When a defect pair of zinc-site silver and zinc-site lithium in zinc(II) oxide (ZnO) (charge -1, spin 1/2, about Cs symmetry, nucleus: Zn with 4 O at 1.92 to 1.98 Å, 3.21 Å from the atom with the most spin, mean of 2 alike) is calculated with r2SCAN on HSE06 geometries (remark: the isotropic part lacks core polarization), the isotropic ⁶⁷Zn hyperfine coupling a is -7.73 MHz and the axial ⁶⁷Zn hyperfine coupling b (A∥ = a + 2b) is -0.76 MHz.